{"compound": "NaZn2Al2", "space_group": "I4/mmm", "method": "LDA", "density [g/cm³]": 3.815, "mean distance to the nearest neighbour [Å]": 2.669, "lattice constant a [Å]": 3.882, "lattice constant c [Å]": 12.00, "mean distance from the Na site to its 16 nearest neighbours [Å]": 3.306}
{"compound": "TaSiC2", "space_group": "P63mc", "method": "PBEsol", "density [g/cm³]": 7.931, "mean distance to the nearest neighbour [Å]": 1.958, "lattice constant a [Å]": 3.193, "lattice constant c [Å]": 11.05, "mean distance from the Ta site to its 4 nearest neighbours [Å]": 2.070}
{"compound": "PbMgSSe", "space_group": "Pmm2", "method": "PBEsol", "density [g/cm³]": 5.704, "mean distance to the nearest neighbour [Å]": 2.664, "lattice constant a [Å]": 4.144, "lattice constant b [Å]": 5.613, "lattice constant c [Å]": 4.288, "mean distance from the Mg site to its 4 nearest neighbours [Å]": 2.668}
{"compound": "trigonal HfSSe", "space_group": "P3m1", "method": "rev-vdW-DF2", "density [g/cm³]": 6.850, "mean distance to the nearest neighbour [Å]": 2.586, "lattice constant a [Å]": 3.673, "lattice constant c [Å]": 6.007, "mean distance from the Hf site to its 6 nearest neighbours [Å]": 2.608}
{"compound": "orthorhombic titanium niobium oxide (TiNbO4)", "space_group": "Cmmm", "method": "PBE", "density [g/cm³]": 4.997, "mean distance to the nearest neighbour [Å]": 2.003, "lattice constant a [Å]": 6.683, "lattice constant b [Å]": 6.825, "lattice constant c [Å]": 2.984, "mean distance from the Nb site to its 6 nearest neighbours [Å]": 2.040}
{"compound": "rhombohedral magnesium indium aluminum oxide (Mg3InAlO6)", "space_group": "R3m", "method": "PBEsol", "density [g/cm³]": 4.086, "mean distance to the nearest neighbour [Å]": 1.947, "lattice constant a [Å]": 3.287, "lattice constant c [Å]": 40.49, "mean distance from the Mg site to its 4 nearest neighbours [Å]": 1.977}
{"compound": "tetragonal Hf-V compound HfV3", "space_group": "P4/mmm", "method": "PBE", "density [g/cm³]": 8.766, "mean distance to the nearest neighbour [Å]": 2.663, "lattice constant a [Å]": 3.115, "lattice constant c [Å]": 6.468, "mean distance from the V site to its 12 nearest neighbours [Å]": 2.808}
{"compound": "tetragonal barium calcium tantalum oxide (Ba2CaTa3O9)", "space_group": "P4/mmm", "method": "PBEsol", "density [g/cm³]": 8.374, "mean distance to the nearest neighbour [Å]": 2.178, "lattice constant a [Å]": 4.041, "lattice constant c [Å]": 12.16, "mean distance from the Ba site to its 12 nearest neighbours [Å]": 2.884}
{"compound": "tetragonal sodium calcium niobium oxide (NaCa2Nb3O10)", "space_group": "P4/mmm", "method": "PBE", "density [g/cm³]": 3.898, "mean distance to the nearest neighbour [Å]": 2.070, "lattice constant a [Å]": 3.918, "lattice constant c [Å]": 15.03, "mean distance from the Na site to its 8 nearest neighbours [Å]": 3.120}
{"compound": "Co3IrSi4", "space_group": "R3", "method": "PBEsol", "density [g/cm³]": 8.784, "mean distance to the nearest neighbour [Å]": 2.333, "lattice constant a [Å]": 6.353, "lattice constant c [Å]": 7.810, "mean distance from the Ir site to its 13 nearest neighbours [Å]": 2.601}
{"compound": "Ru2NbCN2", "space_group": "Pm", "method": "PBEsol", "density [g/cm³]": 8.671, "mean distance to the nearest neighbour [Å]": 1.966, "lattice constant a [Å]": 4.794, "lattice constant b [Å]": 2.845, "lattice constant c [Å]": 5.181, "β of the conventional cell [°]": 114.8}
{"compound": "tetragonal titanium niobium nitride (TiNbN2)", "space_group": "P4/mmm", "method": "PBEsol", "density [g/cm³]": 7.045, "mean distance to the nearest neighbour [Å]": 2.142, "lattice constant a [Å]": 3.047, "lattice constant c [Å]": 4.284, "mean distance from the Ti site to its 6 nearest neighbours [Å]": 2.151}
{"compound": "hexagonal zinc tin nitride (ZnSnN2)", "space_group": "P-6m2", "method": "PBEsol", "density [g/cm³]": 6.877, "mean distance to the nearest neighbour [Å]": 2.096, "lattice constant a [Å]": 3.631, "lattice constant c [Å]": 4.487, "mean distance from the Sn site to its 5 nearest neighbours [Å]": 2.155}
{"compound": "orthorhombic tin oxide (SnO2)", "space_group": "C222_1", "method": "PBE", "density [g/cm³]": 3.552, "mean distance to the nearest neighbour [Å]": 1.953, "lattice constant a [Å]": 5.737, "lattice constant b [Å]": 10.04, "lattice constant c [Å]": 9.781, "mean distance from the Sn site to its 4 nearest neighbours [Å]": 1.962, "measured": "SnO2 (rutile, P42/mnm): density 6.85 g/cm³"}
{"compound": "trigonal Hf3S5Se", "space_group": "P3m1", "method": "PBE+D3(BJ)", "density [g/cm³]": 6.506, "mean distance to the nearest neighbour [Å]": 2.550, "lattice constant a [Å]": 3.618, "lattice constant c [Å]": 17.44, "mean distance from the Hf site to its 6 nearest neighbours [Å]": 2.558}
{"compound": "rhombohedral ordered InGa0.5Al0.5O3", "space_group": "R3", "method": "PBEsol", "density [g/cm³]": 6.451, "mean distance to the nearest neighbour [Å]": 1.964, "lattice constant a [Å]": 5.177, "lattice constant c [Å]": 14.05, "mean distance from the In site to its 6 nearest neighbours [Å]": 2.195}